Task: estimate the PBEsol result for a (010) slab of Ni1 O4 W1 (space group P2_1/c, no. 14) (4.7 Å film).
Answer: largest single-site spin moment (m_max) 1.504 Bohr magnetons

Task: estimate the r2SCAN0 result for a Mo atom occupying a Sn lattice site in O3 Sn1 Sr1 (space group Imma, no. 74) (1 in 8).
Answer: theoretical HOMO-LUMO gap 3.100 eV and total spin magnetic moment of the cell 2 Bohr magnetons

Q: What does r2SCAN-L give for F8 Ge1 Sn1 Zr1 (space group Cm, no. 8)?
A: The theoretical bandgap is 4.30 eV.

Task: estimate the PBEsol result for the (100) surface of RhPt8Pd2 (space group C2/m) (13.6 Å film).
Answer: theoretical bandgap 0.00 eV